DFT-r2SCAN predicts that Zn2AuCa2 (C2/m) has a CIE L* of 84, an a* (CIELAB colour) of 3, a b* coordinate in CIELAB colour space of 5 and a CIELAB chroma C* of 6.
r2SCAN+rVV10 predicts that VPu2Tl3Se6 (C2/m) has a magnetization of 0.42 T and a DOS spin polarization at E_F of 100 %.
DFT-r2SCAN gives In2Pr2BaO7 (P4_2/mnm) an effective mass of electrons of 0.38 m_e.
r2SCAN+rVV10 gives C5H6N3Br (P-1) an electron DOS effective mass of 3.9 m_e, a 300 K effective density of conduction-band states N_C of 2e+20 cm⁻³, an energy distance from the lowest conduction band to the next of 0.07 eV, an effective mass of holes of 9.9 m_e, a hole density-of-states effective mass of 9.5 m_e and a hole effective density of states (Nv) at room temperature of 7.4e+20 cm⁻³.